Computed values

Compound  Case  Theory  Remark  Initial-state O 1s binding energy relative to the average for oxygen in the defect-free film [eV]  O 1s binding energy shift in the initial-state approximation, relative to the same atom without the defect [eV]
amorphous Ga-Zn oxide (Ga:Zn = 1:5)  O atom (neighbours Zn at 1.87 Å (which has 3 O), Zn at 1.93 Å (4 O), Zn at 1.98 Å (4 O), Zn at 2.29 Å (4 O); 2.61 Å from the defect) at interstitial H (charge -1; as H on metal; nearest metals Zn at 1.7 Å, Zn at 1.7 Å, Ga at 2.9 Å, Zn at 3.2 Å and Zn at 3.2 Å)  r2SCAN  not checked against measurements; a learned potential made the glass; usually not the lowest form at this charge; without the cell's charged background, about 0.2 eV higher per unit of positive charge; with the core hole its sign may differ  -0.28  -0.86
a-In-Zn-O (cation ratio In:Zn = 1:3)  O atom (bonded to 1 In and 3 Zn; 3.54 Å from the defect) at interstitial H (charge -1; as H on metal; nearest metals Zn at 1.6 Å, Zn at 1.7 Å, Zn at 2.8 Å, Zn at 3.1 Å and Zn at 3.2 Å)  r2SCAN  not checked against measurements; a learned potential made the glass; usually not the lowest form at this charge; includes a lasting rearrangement of the glass; without the cell's charged background, about 0.2 eV higher per unit of positive charge; with the core hole its sign may differ  0.08  -0.12
amorphous In-Ga-Zn oxide (In:Ga:Zn = 1:4:1)  O atom (bonded to 2 Ga and 1 Zn; to 1 In, 2 Ga and 1 Zn without the defect; 3.63 Å from the defect) at an O vacancy (charge +2; the missing O was bonded to 2 Ga and 1 Zn; nearest metals Ga at 1.6 Å, Ga at 2.4 Å, Zn at 2.7 Å, Ga at 3.0 Å and Ga at 3.5 Å)  r2SCAN  not checked against measurements; a learned potential made the glass; includes a lasting rearrangement of the glass; without the cell's charged background, about 0.2 eV higher per unit of positive charge; with the core hole its sign may differ  0.47  0.39
amorphous In-Ga-Zn oxide (In:Ga:Zn = 3:2:1)  O atom (bonded to 4 In; 3.11 Å from the defect) at an O vacancy holding one H (charge -1; as H on metal; the missing O was bonded to 2 In and 1 Ga; nearest metals Ga at 1.9 Å, In at 2.3 Å, In at 2.3 Å, In at 3.3 Å and In at 3.5 Å)  r2SCAN  not checked against measurements; a learned potential made the glass; it may ionize in a larger cell; metals trap two of the electrons, and in HSE06 such forms are almost never as stable as charge +1; without the cell's charged background, about 0.2 eV higher per unit of positive charge; with the core hole its sign may differ  0.17  0.09
a-In-Zn-O (cation ratio In:Zn = 1:2)  O atom (bonded to 1 In and 3 Zn; 2.98 Å from the defect) at an O vacancy with one H 3.9 Å away (charge -1; as H on metal; the missing O was bonded to 1 In and 3 Zn; the metals nearest to the vacant site are In at 1.7 Å, Zn at 1.8 Å, In at 2.4 Å, In at 2.5 Å and Zn at 3.2 Å)  r2SCAN  not checked against measurements; a learned potential made the glass; it may ionize in a larger cell; metals trap two of the electrons, and in HSE06 such forms are almost never as stable as charge +1; includes a lasting rearrangement of the glass; without the cell's charged background, about 0.2 eV higher per unit of positive charge; with the core hole its sign may differ  0.29  0.08
low-density non-crystalline InGaZnO4 (mass density 5.53 g/cm³)  O atom (bonded to 2 In and 1 Ga; 2.93 Å from the defect) at an O vacancy with one H 2.7 Å away (charge -1; as H on metal; the missing O was bonded to 2 In and 1 Zn; the metals nearest to the vacant site are Zn at 1.7 Å, In at 1.7 Å, In at 2.3 Å, Zn at 3.2 Å and In at 3.3 Å)  r2SCAN  not checked against measurements; a learned potential made the glass; metals trap two of the electrons, and in HSE06 such forms are almost never as stable as charge +1; without the cell's charged background, about 0.2 eV higher per unit of positive charge; with the core hole its sign may differ  -0.01  -0.01
a-InGaZnO (In:Ga:Zn = 1:2:1)  O atom (bonded to 1 Ga and 2 Zn; 3.48 Å from the defect) at interstitial H (charge -1; as H on metal; nearest metals Zn at 1.6 Å, Ga at 1.8 Å, Ga at 2.6 Å, Ga at 3.2 Å and In at 3.2 Å)  r2SCAN  not checked against measurements; a learned potential made the glass; usually not the lowest form at this charge; includes a lasting rearrangement of the glass; without the cell's charged background, about 0.2 eV higher per unit of positive charge; with the core hole its sign may differ  -0.95  -0.52
a-In-Ga-O (cation ratio In:Ga = 1:1)  O atom (neighbours Ga at 2.01 Å (which has 5 O), In at 2.12 Å (5 O), In at 2.16 Å (5 O), In at 2.32 Å (5 O); 2.4 Å from the defect) at an O vacancy (charge +2; the missing O was bonded to 1 In and 2 Ga; nearest metals Ga at 1.9 Å, Ga at 2.1 Å, In at 2.4 Å, In at 3.4 Å and In at 3.6 Å)  r2SCAN  not checked against measurements; a learned potential made the glass; without the cell's charged background, about 0.2 eV higher per unit of positive charge; with the core hole its sign may differ  0.91  1.44
a-InGaZnO (In:Ga:Zn = 3:1:2)  O atom (bonded to 2 In and 1 Zn; to 3 In and 1 Zn without the defect; 2.73 Å from the defect) at an O vacancy with one H 4.4 Å away (charge -1; as H on metal; the missing O was bonded to 3 In; the metals nearest to the vacant site are In at 1.5 Å, In at 2.2 Å, Ga at 2.5 Å, In at 2.7 Å and In at 3.5 Å)  r2SCAN  not checked against measurements; a learned potential made the glass; it may ionize in a larger cell; metals trap two of the electrons, and in HSE06 such forms are almost never as stable as charge +1; includes a lasting rearrangement of the glass; without the cell's charged background, about 0.2 eV higher per unit of positive charge; with the core hole its sign may differ  -0.29  -0.02
a-In-Ga-O (cation ratio In:Ga = 3:1)  O atom (bonded to 4 In; 2.52 Å from the defect) at an O vacancy with one H 2.3 Å away (charge -1; as H on metal; the missing O was bonded to 4 In; the metals nearest to the vacant site are Ga at 1.6 Å, In at 2.2 Å, In at 2.3 Å, In at 2.6 Å and In at 3.7 Å)  r2SCAN  not checked against measurements; a learned potential made the glass; it may ionize in a larger cell; metals trap two of the electrons, and in HSE06 such forms are almost never as stable as charge +1; without the cell's charged background, about 0.2 eV higher per unit of positive charge; with the core hole its sign may differ  0.28  0.09
a-Ga-Zn-O (cation ratio Ga:Zn = 1:2)  O atom (bonded to 3 Ga; 2.73 Å from the defect) at an O vacancy (charge 0; the missing O was bonded to 1 Ga and 2 Zn; nearest metals Zn at 1.3 Å, Ga at 1.6 Å, Zn at 2.2 Å, Zn at 3.4 Å and Ga at 3.4 Å)  r2SCAN  not checked against measurements; a learned potential made the glass; with the core hole its sign may differ  -0.20  -0.01
a-InGaZnO (In:Ga:Zn = 1:3:6)  O atom (bonded to 2 In and 2 Zn; 2.80 Å from the defect) at an O vacancy holding one H (charge +1; as H on metal; the missing O was bonded to 3 In and 1 Zn; nearest metals In at 2.2 Å, In at 2.5 Å, Zn at 2.5 Å, In at 2.5 Å and In at 3.0 Å)  r2SCAN  not checked against measurements; a learned potential made the glass; without the cell's charged background, about 0.2 eV higher per unit of positive charge; with the core hole its sign may differ  -0.17  0.10
a-InGaZnO (In:Ga:Zn = 2:3:1)  O atom (bonded to 2 In and 1 Ga; 3.19 Å from the defect) at an O vacancy with one H 3.4 Å away (charge -1; as H on metal; the missing O was bonded to 2 In, 1 Ga and 1 Zn; the metals nearest to the vacant site are In at 1.5 Å, In at 1.8 Å, In at 2.6 Å, In at 2.8 Å and Ga at 3.4 Å)  r2SCAN  not checked against measurements; a learned potential made the glass; metals trap two of the electrons, and in HSE06 such forms are almost never as stable as charge +1; without the cell's charged background, about 0.2 eV higher per unit of positive charge; with the core hole its sign may differ  0.25  0.18
amorphous In2O3  O atom (bonded to 4 In; 3.57 Å from the defect) at interstitial H (charge -1; as a hydroxyl; nearest metals In at 2.5 Å, In at 2.6 Å, In at 2.8 Å, In at 2.9 Å and In at 3.0 Å)  r2SCAN  not checked against measurements; a learned potential made the glass; it may ionize in a larger cell; metals trap two of the electrons, and in HSE06 such forms are almost never as stable as charge +1; includes a lasting rearrangement of the glass; without the cell's charged background, about 0.2 eV higher per unit of positive charge; with the core hole its sign may differ  -0.18  0.07
a-InGaZnO (In:Ga:Zn = 3:1:1)  O atom (bonded to 3 In and 1 Ga; 2.51 Å from the defect) at interstitial H (charge -1; as a hydroxyl; nearest metals Ga at 2.4 Å, Ga at 2.4 Å, In at 3.0 Å, In at 3.0 Å and Zn at 3.3 Å)  r2SCAN  not checked against measurements; a learned potential made the glass; metals trap two of the electrons, and in HSE06 such forms are almost never as stable as charge +1; includes a lasting rearrangement of the glass; without the cell's charged background, about 0.2 eV higher per unit of positive charge; with the core hole its sign may differ  0.28  -0.16
a-Ga-Zn-O (cation ratio Ga:Zn = 5:1)  O atom (bonded to 3 Ga; 2.68 Å from the defect) at an O vacancy holding one H (charge -1; as H on metal; the missing O was bonded to 3 Ga; nearest metals Ga at 1.6 Å, Ga at 1.7 Å, Ga at 2.2 Å, Ga at 3.2 Å and Ga at 3.3 Å)  r2SCAN  not checked against measurements; a learned potential made the glass; metals trap two of the electrons; without the cell's charged background, about 0.2 eV higher per unit of positive charge; with the core hole its sign may differ  -0.01  -0.08
amorphous In-Zn oxide (In:Zn = 2:1)  O atom (bonded to 3 In and 1 Zn; 2.85 Å from the defect) at interstitial H (charge -1; as a hydroxyl; nearest metals In at 2.4 Å, In at 2.5 Å, Zn at 2.6 Å, In at 2.7 Å and In at 2.8 Å)  r2SCAN  not checked against measurements; a learned potential made the glass; it may ionize in a larger cell; metals trap two of the electrons, and in HSE06 such forms are almost never as stable as charge +1; includes a lasting rearrangement of the glass; without the cell's charged background, about 0.2 eV higher per unit of positive charge; with the core hole its sign may differ  0.50  0.01
amorphous Ga2O3  O atom (bonded to 3 Ga; 3.56 Å from the defect) at interstitial H (charge +1; as a hydroxyl; nearest metals Ga at 2.3 Å, Ga at 2.6 Å, Ga at 2.7 Å, Ga at 2.7 Å and Ga at 2.9 Å)  r2SCAN  not checked against measurements; a learned potential made the glass; without the cell's charged background, about 0.2 eV higher per unit of positive charge; with the core hole its sign may differ  -0.06  0.12
a-Ga-Zn-O (cation ratio Ga:Zn = 2:1)  O atom (bonded to 3 Ga and 1 Zn; to 2 Ga and 1 Zn without the defect; 3.95 Å from the defect) at an O vacancy (charge +2; the missing O was bonded to 2 Ga and 1 Zn; nearest metals Ga at 2.0 Å, Ga at 2.3 Å, Zn at 2.5 Å, Ga at 3.1 Å and Ga at 3.4 Å)  r2SCAN  not checked against measurements; a learned potential made the glass; includes a lasting rearrangement of the glass; without the cell's charged background, about 0.2 eV higher per unit of positive charge; with the core hole its sign may differ  0.68  -0.20
a-InGaZnO (In:Ga:Zn = 2:1:3)  O atom (bonded to 1 Ga and 3 Zn; 3.50 Å from the defect) at interstitial H (charge -1; as H on metal; nearest metals Zn at 1.6 Å, In at 1.9 Å, Zn at 2.4 Å, Zn at 2.5 Å and Ga at 2.9 Å)  r2SCAN  not checked against measurements; a learned potential made the glass; usually not the lowest form at this charge; without the cell's charged background, about 0.2 eV higher per unit of positive charge; with the core hole its sign may differ  0.16  -0.12
a-In-Ga-O (cation ratio In:Ga = 1:2)  O atom (bonded to 3 In and 1 Ga; 3.81 Å from the defect) at an O vacancy (charge 0; the missing O was bonded to 3 Ga; nearest metals Ga at 1.5 Å, Ga at 1.5 Å, Ga at 2.4 Å, Ga at 3.0 Å and Ga at 3.0 Å)  r2SCAN  not checked against measurements; a learned potential made the glass; with the core hole its sign may differ  -0.04  -0.08
amorphous In-Ga oxide (In:Ga = 2:1)  O atom (bonded to 3 In and 1 Ga; 2.65 Å from the defect) at an O vacancy holding one H (charge -1; as H on metal; the missing O was bonded to 2 In and 1 Ga; nearest metals In at 1.6 Å, Ga at 1.8 Å, In at 2.2 Å, In at 3.5 Å and In at 3.5 Å)  r2SCAN  not checked against measurements; a learned potential made the glass; it may ionize in a larger cell; metals trap two of the electrons, and in HSE06 such forms are almost never as stable as charge +1; without the cell's charged background, about 0.2 eV higher per unit of positive charge; with the core hole its sign may differ  -0.28  -0.24
a-In-Ga-O (cation ratio In:Ga = 1:5)  O atom (bonded to 3 Ga; 3.26 Å from the defect) at an O vacancy (charge 0; the missing O was bonded to 3 Ga; nearest metals Ga at 1.5 Å, Ga at 1.6 Å, Ga at 2.1 Å, Ga at 3.3 Å and Ga at 3.4 Å)  r2SCAN  not checked against measurements; a learned potential made the glass; with the core hole its sign may differ  0.32  -0.40
a-In-Zn-O (cation ratio In:Zn = 1:1)  O atom (bonded to 1 In and 3 Zn; 2.99 Å from the defect) at interstitial H (charge -1; as a hydroxyl; nearest metals Zn at 2.4 Å, Zn at 2.5 Å, Zn at 2.8 Å, Zn at 2.8 Å and Zn at 2.8 Å)  r2SCAN  not checked against measurements; a learned potential made the glass; it may ionize in a larger cell; metals trap two of the electrons, and in HSE06 such forms are almost never as stable as charge +1; without the cell's charged background, about 0.2 eV higher per unit of positive charge; with the core hole its sign may differ  0.15  0.04
a-Ga-Zn-O (cation ratio Ga:Zn = 1:1)  O atom (bonded to 2 Ga and 1 Zn; 3.96 Å from the defect) at interstitial H (charge -1; as H on metal; nearest metals Zn at 1.7 Å, Zn at 1.7 Å, Ga at 3.1 Å, Ga at 3.2 Å and Ga at 3.4 Å)  r2SCAN  not checked against measurements; a learned potential made the glass; usually not the lowest form at this charge; without the cell's charged background, about 0.2 eV higher per unit of positive charge; with the core hole its sign may differ  0.08  -0.03
a-InGaZnO (In:Ga:Zn = 2:1:2)  O atom (bonded to 2 In, 1 Ga and 1 Zn; 3.81 Å from the defect) at interstitial H (charge -1; as a hydroxyl; nearest metals In at 2.7 Å, Zn at 2.7 Å, Zn at 2.7 Å, Ga at 2.9 Å and Zn at 3.0 Å)  r2SCAN  not checked against measurements; a learned potential made the glass; metals trap two of the electrons, and in HSE06 such forms are almost never as stable as charge +1; includes a lasting rearrangement of the glass; without the cell's charged background, about 0.2 eV higher per unit of positive charge; with the core hole its sign may differ  -0.05  -0.10
amorphous In-Ga-Zn oxide (In:Ga:Zn = 2:1:1)  O atom (bonded to 2 In and 1 Ga; 2.88 Å from the defect) at an O vacancy holding one H (charge -1; as H on metal; the missing O was bonded to 1 In, 1 Ga and 1 Zn; nearest metals Ga at 1.5 Å, In at 1.9 Å, Zn at 2.4 Å, Ga at 3.4 Å and Ga at 3.6 Å)  r2SCAN  not checked against measurements; a learned potential made the glass; it may ionize in a larger cell; metals trap two of the electrons, and in HSE06 such forms are almost never as stable as charge +1; without the cell's charged background, about 0.2 eV higher per unit of positive charge; with the core hole its sign may differ  -0.36  -0.07